Calculated properties

- P42/nmc tetragonal ZrO$_{2}$ containing 6.25% yttrium and 6.25% tantalum on the metal sites, epitaxial constraint: polar phase (001), biaxial strain 0%, orientation of lowest energy for this phase, 1 SQS, Zr$_{28}$Y$_{2}$Ta$_{2}$O$_{64}$: DFT (LDA) (remark: the same calculation in r2SCAN+rVV10 missed its lab check) mean static relative permittivity at constant strain 50.5, ε$_{⊥}$ at constant strain (4-fold axis in-plane) 70.6, smallest principal component of the clamped static dielectric tensor 21.3, intermediate principal value of the clamped static dielectric tensor 54.8, maximum principal value of the clamped static dielectric tensor (constant strain) 75.5
- diamond cubic Si [Fd-3m], Zr on Si's site, neutral, Zr relaxed off the site, 1e20 defects/cm³: PBEsol (partly with r2SCAN force constants) + T-matrix and Boltzmann transport (remark: the same calculation in r2SCAN missed its lab check; from a small supercell, whose images affect the defect strongly) κ$_{L}$ at 200 K 74.0 W m⁻¹ K⁻¹, κ$_{L}$ at 400 K 41.3 W m⁻¹ K⁻¹, κ$_{L}$ at 600 K 29.7 W m⁻¹ K⁻¹
- [Ga(CH$_{3}$O$_{3}$S)(H$_{2}$O)$_{5}$]²⁺ in aqueous solution, octahedral, singlet, ligand bound by 1 sulfuryl O; ligand, in any protonation state: methanesulfonate: ωB97M-V/SMD//B3LYP-D4 with no outer waters intrinsic atomic orbital partial charge on gallium 1.39 e, intrinsic atomic orbital charge on the methanesulfonate ligand -0.59 e, average IAO charge per water ligand 0.24 e, most positive H atomic charge (IAO) 0.458 e
- wurtzite aluminium nitride, substitutional Si on the N site: r2SCAN with HSE06 band edges + a polaron self-interaction correction (remark: may be too deep; the host's gap may be too narrow; this method missed its lab check) ε(0/1−) − E$_{v}$ 3.06 eV, E$_{c}$ − ε(0/1−) 2.54 eV
- Ti–Bi pair (neutral atoms, isolated), lowest-lying state found, central collision (b = 0), energy in the centre-of-mass frame: scalar-relativistic LDA (remark: not checked against measurements) distance of closest approach at 300 eV 0.898 Å, distance of closest approach at 1000 eV 0.653 Å, distance of closest approach at 3000 eV 0.4653 Å
- Mo(110), with half a layer of O in threefold hollows (2×1), F atom (bonded to 3 Mo of the surface; one of 2 alike) of reacted XeF2 (split into Xe (with no bond to the surface) and 2 × F (on Mo)), coverage 0.89 per nm²: r2SCAN ΔSCF on r2SCAN+rVV10 geometries (remark: its lab check passed, but had no case like this; other products may be lower) E$_{B}$(F 1s) (E$_{F}$ = 0, calibrated to one experimental line) 684.36 eV
- Rh (elemental rhodium) [Fm$\bar{3}$m], ruthenium replacing rhodium at the 60-degree (1/2)⟨110⟩ dislocation, b = 1/2⟨110⟩, ξ ∥ ⟨110⟩, (111) glide plane, defect repeated periodically every 8.0 Å along the line: r2SCAN on PBEsol geometries (remark: this method missed its lab check in other metals; only the best place tried, as it's hardly bound or is repelled) defect–dislocation interaction energy, with attraction counted as positive 0.01 eV
- InGaZnO$_{4}$ (indium gallium zinc oxide) [P2/m], substitutional P on the O site, Ga and Zn ordered in rows, charge +1, C1 but nearly Cs symmetry, local vibrational mode: the only one, mainly a stretch of O-P: DFT (r2SCAN) (remark: its lab check passed, but had no case like this; the structure may be metastable in r2SCAN; may lie within the host's longitudinal optical band) harmonic wavenumber ν̃ 729 1/cm, ω$_{harm}$ (¹⁶O→¹⁸O, one O at 1.70 Å from defect P) 717 1/cm
- amorphous In-Ga-Zn oxide (In:Ga:Zn = 5:1:6), Zn atom (bonded to 4 O; 3.40 Å from the defect) at an O vacancy (charge 0; the missing O was bonded to 2 In and 1 Ga; nearest metals Ga at 1.5 Å, In at 1.8 Å, Zn at 3.2 Å, In at 3.3 Å and Zn at 3.4 Å): LAK on r2SCAN geometries (remark: such values missed their lab check; a learned potential made the glass; includes a lasting rearrangement of the glass) electric quadrupole interaction constant C_Q(⁶⁷Zn) -18.3 MHz
- bare W(110) surface relative to amorphous SiO$_{2}$ with 4.1 OH nm⁻², initial uptake of tricarbonyl(trimethylenemethane)ruthenium after the inhibitor acetic acid (100 Pa; a full layer wherever it stays), precursor supplied at 10 Pa: transition-state theory on rev-vdW-DF2//r2SCAN+rVV10 (no better than guessing on published processes) (remark: this method missed its lab check on sticking probabilities; first steps on ideal surfaces, not a film's selectivity; one patch of a glass that a learned potential made; the limits are for a further step that takes 1 s or no time; the reference surface relaxed to a lower form; the slab has a lower form; this approach missed its lab check on selectivity; uptake on SiO2 may be too high; uptake on W(110) is rough) lower limit of log10 of the uptake-rate ratio W(110)/SiO$_{2}$ at 150 °C -2.7, upper limit of log10(R_W(110)/R_SiO$_{2}$) for uptake at 150 °C -1.4
- hydroxylated β-Ga$_{2}$O$_{3}$(010) surface with 5.8 terminal and 5.8 bridging OH groups per nm², C atom (in C9H24HfN3; bonded to 3 H and N; one of 3 alike) of the adsorbed product of the step O-H* + Hf(NEtMe)4 → O-Hf(NEtMe)3* + HNEtMe, adsorption density 0.73 nm⁻²: HSE06 ΔSCF on r2SCAN+rVV10 geometries (remark: not checked against measurements; the product may have lower forms) carbon 1s core-level shift (CLS) from the C site with 3 H and one N as nearest neighbours in an isolated Hf(NEtMe)4 molecule -0.97 eV
- W_6 cluster adsorbed on a freestanding MoS$_{2}$ monolayer with a top-side S vacancy concentration of 1/16, lowest-energy geometry found, no chemical reaction with the support: DFT-PBEsol (remark: the same calculation in r2SCAN+rVV10 missed its lab check; each separated part has a vacancy of its own; rests on an intact structure that is metastable against reacting with the surface) detachment energy of one atom to an isolated adatom 1.14 eV, fragmentation energy into adsorbed clusters of 4 and 2 atoms 2.33 eV, fragmentation energy into adsorbed clusters of 3 and 3 atoms 2.85 eV
- aqueous cleavage of the Si-O bond of SiF3-OGe(OH)3 (a cluster model of SiGe's oxide) by water (helped by H3PO4), associative attack at 1 molar etchant, with 3 more water molecules included explicitly: PBE0-D3(BJ)/SMD//B3LYP-D4 (remark: this method missed its lab check) Gibbs energy of the third reaction intermediate (adduct) minus the summed Gibbs energies of the individual reactants at 25 °C 23.4 kJ/mol, fourth transition-state free energy with respect to infinitely separated reactants (hydrogen transfer, 25 °C) 26.9 kJ/mol, Gibbs free energy change from the separated reactants to the fourth intermediate (an adduct) at 25 °C 15.8 kJ/mol, ΔG of the fifth intermediate (adduct) vs. separated reactants at 25 °C 27.9 kJ/mol, Gibbs energy ΔG of the post-reactive complex relative to the reactants at infinite separation (25 °C) 26.4 kJ/mol
- a-InGaZnO (In:Ga:Zn = 1:4:1), Ga atom (bonded to 4 O at 1.82 to 1.88 Å), non-defective cell, melt-quench realization 2: r2SCAN with semicore states (remark: such values missed their lab check; a learned potential made the glass) NQCC C_Q for Ga-71 15.8 MHz
- theta-aluminum(III) oxide, migration of the Mg interstitial, path: the lowest for long-range travel along one line, charge +2: DFT (r2SCAN) (remark: a rival form or path lies close; not checked against measurements) activation volume for migration (positive when the barrier increases with pressure) 1.3 Å³, strain derivative of the migration barrier for biaxial strain in the (001) plane (tensile positive) -54 meV/%, strain coefficient of the migration energy under uniaxial tension along [100] 1 meV/%
- bare W(110), reaction MoCl5 → MoCl4* + Cl* at a full inhibitor layer of trimethoxy(phenyl)silane (bound by SiPh(OMe)3 → SiC9H13O3* + ½ H2; 1.3 per nm²), less one molecule per cell,, 1.48 nm² cell, gas at 10 Pa: transition-state theory on optB88-vdW//r2SCAN+rVV10 (remark: not checked against measurements; an unconfirmed saddle; with estimated vibrations) Arrhenius activation energy of the reaction from the adsorbed state at 400 °C 0.18 eV, common logarithm of the forward reaction rate coefficient (per second, from the adsorbed state) at 400 °C 11.9, log10(r$_{fwd}$ / s⁻¹) per site at 400 °C, reverse reaction neglected 4.1